Calculated properties

1. isolated Ge adatom on the bare InAs(110) surface: r2SCAN+rVV10 shortest interatomic distance to As at the top of the lowest hopping barrier 2.55 angstrom, adatom height at the transition state of the easiest hop, relative to the clean surface's outermost atom 1.29 angstrom, Bader partial charge at the lowest-barrier hop's transition state 0.14 e, unsigned Hirshfeld spin moment of the adatom in the transition state for the easiest hop 0.05 Bohr magnetons
2. NH2/NH-terminated β-Si3N4(0001) (6.0 and 6.0 nm⁻², respectively), reaction N-H* + Pt(MeCp)Me3 → N-Pt(MeCp)Me2* + CH4 (first ligand exchange), simulation box cross-sectional area: 1.50 nm2: RPBE//r2SCAN+rVV10 (remark: r2SCAN+rVV10 missed its lab check on barriers) activation energy from the adsorbed state 2.48 eV, transition-state energy relative to the separated reactants 2.84 eV, activation barrier for the reverse reaction, starting from the adsorbed products 1.63 eV, effective activation barrier E_eff (maximum height of any state above any preceding state, desorption included) 2.84 eV
3. Ge (Fd-3m) with Mg on 1.56% of the Ge sites (6.8×10²⁰ cm⁻³), periodic array of neutral dopants, at the undoped r2SCAN lattice, no spin-orbit coupling, conduction band edge taken at L: HSE06 on r2SCAN geometries (remark: not checked against measurements) host-core-aligned shift of the valence band maximum (VBM) with doping 0.256 eV, remaining spectral weight at the top of the valence band 84 %, atom-projected weight of Mg at the valence band edge E_V 1.5 %, ΔE_C on doping (host-core aligned) 0.071 eV, spectral weight retained by the conduction band edge 91 %, Mg character of the CBM 0.1 %
4. the gas-phase dissociative ionization e⁻ + Nb(vinyl)F4 → Nb(vinyl)F3 + F⁺ + 2 e⁻: CCSD(T)//ωB97X-D3(BJ) (remark: not checked against measurements) thermochemical threshold E_th(0 K) 22.69 eV
5. Ru(EtCp)2 adsorbed on Al-terminated RuAl(100) precovered with 13.6 H per nm², slab area 1.61 × 10⁻¹⁴ cm² per cell: rev-vdW-DF2 (remark: this method missed its lab check on clean surfaces) E_ads (negative if bound) -1.61 eV
6. Si nitride Si-N bond cleavage by HF2⁻ (SiF3-NHSiH3 cluster, aqueous phase), 1 extra explicit H2O, 1 M etchant, associative mechanism: DLPNO-CCSD(T)/CBS//B3LYP-D4 plus ωB97M-V/SMD solvation (remark: this method missed its lab check; with so few waters the separated reactants lie too high, so the etchant seems too reactive) Gibbs free energy of the reactant complex relative to the separated reactants at 25 °C 20.9 kJ mol⁻¹, relative free energy ΔG of the adduct IM1 at 25 °C (separated reactants taken as zero) -25.2 kJ mol⁻¹, Gibbs energy at 25 °C of the 2nd TS (Si–O bond formation, 2 hydrogen transfers) minus that of the separated reactants 12.6 kJ mol⁻¹, second-intermediate free energy referenced to the free reactants (adduct, 25 °C) -46.0 kJ mol⁻¹, ΔG(TS3, Si–N cleavage) vs. separated reactants at 25 °C -27.0 kJ mol⁻¹, free energy of the product complex with respect to the isolated reactants at 25 °C -57.1 kJ mol⁻¹
7. surface decomposition of CHCHCH* to CHCHC* + H* on the Si termination of Mo5Si3(110): rev-vdW-DF2 (remark: this method missed its lab check; the barrier may be too low, as DFT didn't follow the whole path; the barrier may be far too high, as the path may not begin at the reactant's lowest pose) activation energy from the adsorbed reactant 1.08 eV
8. Al7BN8 in Cm, point defect Co_B, atomically ordered alloy: r²SCAN Q_Bader(Co), q = +2 1.31 e, Q_Bader(Co), q = +1 1.46 e, Q_Bader(Co), q = 0 1.35 e, Q_Bader(Co), q = -1 1.09 e, Q_Bader(Co), q = -2 0.65 e
9. beta-Ga2O3 in C2/m, Hf on Ga's site next to a vacancy of Ga, in its lowest form at each charge: r²SCAN (remark: its two charges lie on unlike sites or axes; not checked against measurements) (0/2-) charge transition level above the VBM 1.01 eV, pressure coefficient of the energy separation from the VBM up to the (0/-2) level 16 meV/GPa, pressure derivative of the (0/-2) level depth below the conduction-band minimum 29 meV/GPa
10. GaN(11-20) (clean surface), reaction PH3(g) → PH2* + H* (dissociative adsorption; PH2 goes to the Ga atom and H to the N atom) at two bonded surface atoms (bare Ga and bare N), simulation box cross-sectional area: 1.14 nm2: r2SCAN+rVV10 (remark: this method missed its lab check on barriers) activation energy from the adsorbed state 1.15 eV, transition-state energy relative to the separated reactants 0.12 eV, reverse barrier height 1.78 eV
11. monoclinic HfO2 in P21/c, S on O's site next to a vacancy of O, in its lowest form at each charge: DD-r2SCAN (remark: its two charges lie on unlike sites or axes; not checked against measurements) (2+/+) charge transition level above the VBM 4.71 eV, pressure coefficient of the energy separation from the VBM up to the (+2/+1) level -41 meV/GPa, pressure derivative of the (+2/+1) level depth below the conduction-band minimum 49 meV/GPa
12. amorphous CaMgSi2O6, one H2 molecule, at one cell's lowest site, centred 2.62 Å from the nearest atom of the undisturbed glass, closest contact H to O 2.38 Å: PBE0-D3(BJ) on r2SCAN+rVV10 geometries (remark: not checked against measurements; a learned potential made the glass) binding energy of the dissolved species in the host (free gas as zero, negative if bound) -0.11 eV
13. 2H-WSe2 (P63/mmc) with P on 1% of the Se sites (3.2×10²⁰ cm⁻³), bulk layered crystal, periodic array of neutral dopants, at the undoped r2SCAN+rVV10 lattice, no spin-orbit coupling: TASK on r2SCAN+rVV10 geometries (remark: not checked against measurements; the sampled k-points may miss some valleys) E_V − E_F (undoped host with the same number of holes in jellium) 0.210 eV
14. TaO(C2O4)(OH)3²⁻ ion in water solution, distorted octahedral, singlet, ligand bound by 2 carboxyl O; ligand, in any protonation state: oxalate: B3LYP-D4/C-PCM with no outer waters highest normal-mode frequency (harmonic) 3821 cm^-1
15. amorphous GaZnO_x (Ga/Zn = 5/1), O atom (bonded to 3 Ga; 3.93 Å from the defect) at an O vacancy (charge 0; the missing O was bonded to 3 Ga; nearest metals Ga at 1.5 Å, Ga at 1.6 Å, Ga at 2.1 Å, Ga at 3.6 Å and Ga at 3.7 Å): HSE06 on r2SCAN geometries (remark: such values missed their lab check; a learned potential made the glass; the sign means little, as η is near 1) electric quadrupole coupling constant C_Q of the O-17 nucleus -4.43 MHz
16. short-circuited Rh/PbZr0.5Ti0.5O3/Rh heterostructure (tetragonal P4mm film, all layers (001)-oriented), thickness 17 cation planes, PbO termination, alloy modelled as an ordered structure, fcc Rh electrodes lattice-matched to the film, single-domain: LDA on r2SCAN+rVV10 geometries (remark: the same calculation in HSE06 missed its lab check; the electrode is strained by up to 6.0%; an interface reacted) electron SBH at the interface on the tail side of the polarization vector 0.97 eV, electron Schottky barrier height with polarization pointing toward the interface 0.99 eV, p-type SBH (polarization away from the interface) 1.36 eV, E_F − E_V at the interface that the polarisation points towards 1.34 eV